DFT results

DFT (r2SCAN) predicts that Ca₅YO₆ in C2/m, #12 has a mean atomic volume of 13.7 Å³/atom.

Boltzmann equation in r²SCAN predicts that Y₂PtSe in Cmcm, #63 (remark: without scattering by electrons; metallic, and in good metals electrons carry most of the heat; the lattice part leaves out scattering by electrons, so may be too high) has a κ_ph anisotropy ratio (max/min, 300 K, r2SCAN-BTE) of 2.33, a κ_lat along the lowest-conductivity axis (T = 300 K, BTE, r²SCAN) of 2.33 W/(m·K) and a mean phonon thermal conductivity at 300 K calculated with the r2SCAN functional of 4.3 W/(m·K).

DFT (r2SCAN) predicts that Dy2Sn2O7 in Fd-3m has a mean atomic volume of 12.7 Å³/atom.

DFT (r2SCAN) predicts that A15 Nb₃Ga (wavelength: 520, thickness: 10) has a lowest plasma energy ħω_p over all polarisations of 4.57 eV, a ratio of the second-largest to the largest principal plasma energy of 1, a reflectivity at 520 nm of 57 %, a −ε_1/ε_2 at 520 nm of 0.113, a L* colour parameter of 81 and a red–green coordinate a* of 1.